According to r²SCAN, La2RuAl in P63cm has a plasma frequency ω<sub>p</sub> of 1.86 eV, a Fermi velocity v<sub>F</sub> (rms) of 1.73 ×10⁵ m/s, an electrical resistivity times electron MFP of 26.2 ×10⁻¹⁶ Ω m², a minimum unscreened plasma frequency of 1.67 eV, a plasma frequency along the direction where it is highest of 1.95 eV and a ρ<sub>0λ</sub> along the best axis of 24.2 ×10⁻¹⁶ Ω m².
At the r2SCAN+rVV10 level, orthorhombic Br<sub>2</sub>IK<sub>5</sub>O in Immm shows an E<sub>f</sub> of -1.7 eV atom⁻¹.
According to r²SCAN, tetragonal Ga<sub>8</sub>PdSc<sub>2</sub> in P4/mmm has a C<sub>11</sub> of 155 GPa, a C<sub>12</sub> of 38.8 GPa, a C<sub>13</sub> of 67.4 GPa, a C<sub>33</sub> of 154 GPa, a C<sub>44</sub> of 39.1 GPa and a C<sub>66</sub> of 24.6 GPa.
According to r2SCAN+U, orthorhombic BCr<sub>3</sub>O<sub>6</sub> in Pnma has a rate of change of the band gap with pressure of 14.2 meV/GPa, a calculated band-gap deformation potential dE_g/d ln V of -3.12 eV, a calculated volume deformation potential of the minimum direct band gap of -3.11 eV, a logarithmic volume derivative of the magnetic moment of 0.22 and an inverse volume compressibility of 219 GPa.
At the r²SCAN level, Ag6ZnAl in P-6m2 shows a shear modulus of 24.9 GPa, an elastic modulus of 69.5 GPa, a Poisson's ratio of 0.39, a calculated density of 9.29 g cm⁻³, an inverse volume compressibility of 107 GPa and an A<sub>U</sub> of 0.79.
At the r²SCAN level, rhombohedral Ga<sub>2</sub>Mg<sub>3</sub> in R-3c shows a cell volume per atom of 20 Å^3/atom.
At the r2SCAN+U+rVV10 level, monoclinic Cl<sub>5</sub>MnSr in C2/c shows a d<sub>NN</sub>(Mn–Cl) of 2.27 Å and a d<sub>NN</sub>(Sr–Cl) of 2.85 Å.
At the r²SCAN level, tetragonal H<sub>2</sub>K<sub>2</sub>S in I4/mmm shows a splitting of the top two valence bands of 0.10 eV.
At the r²SCAN level, Ca2Cu2In in Cmmm shows a color coordinate L* of 82, a CIE a* of 0.00, a CIELAB b* (+ yellow, − blue) of 15 and a colour coordinate C* (CIELAB) of 15.
According to r²SCAN, monoclinic Co<sub>2</sub>Ga<sub>4</sub>Y<sub>3</sub> in C2/m has an Y 4d contribution to N(E<sub>F</sub>) in states per eV per Y atom of 0.59, a Co 3d contribution to N(E<sub>F</sub>) in states per eV per Co atom of 0.68, a Ga 4s contribution to N(E<sub>F</sub>) in states per eV per Ga atom of 0.027 and a Ga 4p contribution to N(E<sub>F</sub>) in states per eV per Ga atom of 0.32.
According to HSE06 + spin-orbit coupling, tetragonal Ag<sub>6</sub>O<sub>8</sub>SSi in I4<sub>1</sub>/amd has a conduction-band effective mass of 0.64 m₀.
According to r²SCAN, Sc2Pd3In in P-3m1 has a reflectance at 450 nm of 30 %, a reflectance at 550 nm of 33 %, a reflectance at 633 nm of 54 % and a reflectance at 650 nm of 59 %.
At the r²SCAN level, U4P3Se in Pmmm, #47 shows a d<sub>NN</sub>(U–P) of 2.80 Å and a d<sub>NN</sub>(U–Se) of 2.87 Å.
According to r²SCAN, tetragonal LaPd<sub>2</sub>Zn<sub>2</sub> in I4/mmm has a cell volume per atom of 19 Å^3/atom.
At the r²SCAN level, monoclinic Al<sub>2</sub>Ba<sub>3</sub>LaO<sub>8</sub> in P2/c shows a d<sub>NN</sub>(Al–O) of 1.76 Å, a d<sub>NN</sub>(La–O) of 2.36 Å and a d<sub>NN</sub>(Ba–O) of 2.53 Å.
At the HSE06 level, orthorhombic Cs<sub>2</sub>InNaP<sub>2</sub> in Ibam shows a calculated E<sub>gap</sub> of 2.0 eV.
According to r²SCAN, orthorhombic Fe<sub>3</sub>Ni<sub>3</sub>Pt<sub>2</sub> in Pmmm has a m(Pt) of 0.38 μ_B.
According to r²SCAN, RuAlSi in P-1 has an E<sub>f</sub> of -0.6 eV atom⁻¹.
According to r2SCAN+rVV10, triclinic C<sub>8</sub>H<sub>19</sub>ClGaN in P-1 has an electron effective mass at 4° from [110] of 0.82 m₀, an electron effective mass at 20° from [1−1−1] of 1.2 m₀ and an electron effective mass at 4° from [1−11] of 6.2 m₀.
At the r²SCAN level, La3CoGa in C2/m shows a C<sub>44</sub> of 23.6 GPa, a C<sub>55</sub> of 14.5 GPa, a C<sub>66</sub> of 18.1 GPa, a C<sub>15</sub> of -0.7 GPa, a C<sub>25</sub> of -3.6 GPa and a C<sub>35</sub> of -1.0 GPa.
According to r2SCAN+U shifted to the HSE06 gap, LiCaMoF6 in P42nm has a long-wavelength refractive index of 1.52, a high-frequency dielectric constant of 2.31, a refractive index at 589 nm of 1.53, a static electronic birefringence of 0.029, a double refraction for 589 nm light of 0.031 and an Abbe number V<sub>d</sub> of 67.
According to r2SCAN+rVV10, monoclinic BBr<sub>6</sub>Y<sub>4</sub> in C2/c has a magnetic moment of 0.0 Bohr magnetons per atom.
According to r²SCAN, tetragonal LuCmV<sub>2</sub>O<sub>8</sub> in I-4m2 has a Lu 5d orbital occupancy per atom of 1.1, a Lu 5d-band center vs. VBM (occupied states) of -3.54 eV, a Lu 4f orbital occupancy per atom of 14, a Lu 4f-band center vs. VBM (occupied states) of -2.68 eV, a per-atom curium 6d orbital population (occupied states) of 1.1 and a center of gravity of occupied Cm 6d states relative to the valence band edge E<sub>v</sub> of -3.53 eV.
According to r2SCAN+rVV10, orthorhombic BaTe<sub>6</sub>Y<sub>4</sub> in Cmcm has a V<sub>zz</sub> at the Ba nucleus of 7.77 ×10²¹ V/m², an asymmetry parameter η of the Ba EFG tensor of 0.33, a Ba quadrupolar coupling magnitude of 44.4 MHz and a highest pure quadrupole resonance frequency of barium of 22.6 MHz.